First-principles data

β-Ga$_2$O$_3$ (C2/m, No. 12), Be$_{Ga}$–Ti$_{Ga}$, charge +1, spin 1/2, on the Ga site with 4 O at a mean 1.84 Å and the Ga site with 6 O at a mean 2.00 Å, about Cs symmetry, nucleus: Ga with 4 O at 1.82 to 1.86 Å, 3.24 Å from the atom with the most spin
functional: HSE06 hybrid DFT
remark: the isotropic part lacks core polarization
isotropic ⁶⁹Ga hyperfine coupling a: -2.15 MHz
axial ⁶⁹Ga hyperfine coupling b (A∥ = a + 2b): 0.48 MHz

HfZrO$_4$ (Pc, No. 7), Ga$_{Hf}$–Y$_{Hf}$, polar orthorhombic phase, Hf and Zr in alternate (001) planes, charge -1, spin 1/2, about C1 symmetry, nucleus: Ga with 6 O at 1.95 to 2.10 Å, part of the defect, 1.95 Å from the atom with the most spin
functional: r2SCAN on HSE06 geometries
remark: a lower, rearranged state exists; the isotropic part lacks core polarization; in a test radical the isotropic part was over 25% off the all-electron value
isotropic ⁶⁹Ga hyperfine coupling a: -101 MHz
axial ⁶⁹Ga hyperfine coupling b (A∥ = a + 2b): -1.00 MHz

wurtzite GaN (P63mc), Ge on Ga's site next to interstitial F, charge +1, spin 1/2, about C1 symmetry, nucleus: Ga with 4 N at 1.94 to 1.96 Å, 1.95 Å from the atom with the most spin
functional: r2SCAN on HSE06 geometries
remark: this charge is never the stable one; the isotropic part lacks core polarization; in a test radical the isotropic part was over 25% off the all-electron value
isotropic ⁶⁹Ga hyperfine coupling a: -71.7 MHz
axial ⁶⁹Ga hyperfine coupling b (A∥ = a + 2b): -2.25 MHz

GaAs, O$_{As}$–Sn$_{Ga}$, charge +1, spin 1/2, about C3v symmetry, nucleus: Ga with 4 As at 2.45 to 2.46 Å, 8.11 Å from the atom with the most spin, mean of 3 alike
functional: HSE06 hybrid DFT
remark: this charge is never the stable one; the isotropic part lacks core polarization
isotropic ⁶⁹Ga hyperfine coupling a: 10.7 MHz
axial ⁶⁹Ga hyperfine coupling b (A∥ = a + 2b): 1.50 MHz

c-In$_2$O$_3$, Ga$_{In}$–O$_{i}$, charge +1, spin 1/2, on the In site with 6 O at a mean 2.19 Å, about C1 symmetry, nucleus: Ga with 6 O at 1.90 to 2.21 Å, part of the defect, 2.01 Å from the atom with the most spin
functional: DD-PBE0 on HSE06 geometries
remark: the isotropic part lacks core polarization
isotropic ⁶⁹Ga hyperfine coupling a: -32.6 MHz
axial ⁶⁹Ga hyperfine coupling b (A∥ = a + 2b): -0.68 MHz

GaP, N$_{P}$–O$_{P}$, charge 0, spin 1/2, about Cs symmetry, nucleus: Ga with 4 P at 2.36 Å, 3.89 Å from the atom with the most spin, mean of 2 alike
functional: DD-PBE0 on HSE06 geometries
remark: the isotropic part lacks core polarization
isotropic ⁶⁹Ga hyperfine coupling a: 77.6 MHz
axial ⁶⁹Ga hyperfine coupling b (A∥ = a + 2b): 4.42 MHz

MgO (Fm-3m), B on Mg's site next to Ga on Mg's site, charge +1, spin 1/2, about Cs symmetry, nucleus: Ga with 6 O at 1.96 to 2.13 Å, part of the defect, 3.47 Å from the atom with the most spin
functional: r2SCAN on HSE06 geometries
remark: this charge is never the stable one; the isotropic part lacks core polarization; in a test radical the isotropic part was over 25% off the all-electron value
isotropic ⁶⁹Ga hyperfine coupling a: 17.6 MHz
axial ⁶⁹Ga hyperfine coupling b (A∥ = a + 2b): 0.22 MHz

InGaZnO4 (P2/m), Mn on Ga's site, Ga and Zn ordered in rows, charge -1, spin 5/2, about Cs symmetry, nucleus: Ga with 5 O at 1.84 to 2.22 Å, 3.33 Å from the atom with the most spin, mean of 2 alike
functional: r2SCAN on HSE06 geometries
remark: the isotropic part lacks core polarization; in a test radical the isotropic part was over 25% off the all-electron value
isotropic ⁶⁹Ga hyperfine coupling a: 12.8 MHz
axial ⁶⁹Ga hyperfine coupling b (A∥ = a + 2b): 0.50 MHz